CaMg3SiN4 (I41/a) by r2SCAN with independent particles and HSE06's gap -> linear absorption coefficient at a wavelength of 589 nm 0.00 per μm
zircon-type NbBO4 by an independent-particle absorption spectrum (r2SCAN, shifted to HSE06's gap) -> linear absorption coefficient at a wavelength of 589 nm 0.00 per μm, 589 nm birefringence 0.068, computed absorption onset relative to the band gap 0.21 eV
Ca6 Ga7 Nb3 O24 (#167) by r2SCAN with independent particles and HSE06's gap -> linear absorption coefficient at a wavelength of 589 nm 0.00 per μm
CsNbO3 (P21/c) by r2SCAN with independent particles and HSE06's gap -> linear absorption coefficient at a wavelength of 589 nm 0.00 per μm
B2 Ba3 Se6 (#167) by r2SCAN+rVV10 with independent particles and HSE06's gap -> linear absorption coefficient at a wavelength of 589 nm 0.00 per μm
Ca1 Nb2 O8 Th1 (#5) by an independent-particle absorption spectrum (r2SCAN, shifted to HSE06's gap) -> linear absorption coefficient at a wavelength of 589 nm 0.00 per μm, 589 nm birefringence 0.104, computed absorption onset relative to the band gap 0.20 eV